First-principles data

## dissociation of adsorbed N₂O into adsorbed NO and N on PF₃-precovered Ru(0001) (2.9 PF₃ per nm²), in-plane cell area 1.02 nm²
rev-vdW-DF2 results
N-N distance in the transition state (breaking bond): 1.62 Å
magnitude of the transition state's imaginary frequency (rigid slab): 340 cm-1
net Bader charge on the adsorbate in the transition state: -1.16 e
zero-point correction to the forward barrier: -0.03 eV